Simulation summary

| Formula | Space group | Theory | E_form [eV per atom] |
|---|---|---|---|
| YRh2Si2 | P4/nmm | r²SCAN | -1.1 |
| Mg4 Si3 Sr1 | P4/mmm, #123 | r²SCAN | -0.3 |